Task: estimate the MACE-MPA-0 (machine-learned potential) result for ScBiO4 [Cmmm] (+1% biaxial strain in the (010) plane, other dimensions held).
Answer: E(ε) − E(0) 3.130 meV per atom and average in-plane stress (σxx + σyy)/2 (tensile > 0) 3.595 GPa